Ni3PtN in Pm-3m was studied in MACE-MPA-0 (machine-learned potential), where its shear modulus (Hill average) equals 75.58 GPa, its Young's modulus (Hill average) equals 203.4 GPa, its elastic constant C11 equals 316.7 GPa, its elastic constant C12 equals 170.8 GPa, its elastic constant C44 equals 77.39 GPa and its Poisson's ratio (Hill average) equals 0.345.
Within PET-OMAD-S (machine-learned potential), TaMoAs2 in Imm2 is found to have a shear modulus (Hill average) of 83.63 GPa, a Young's modulus (Hill average) of 217.7 GPa, a Poisson's ratio (Hill average) of 0.302, a longitudinal speed of sound in a polycrystal of 5.227 km/s, a transverse speed of sound in a polycrystal of 2.785 km/s and an elastic Debye temperature of 364.4 K.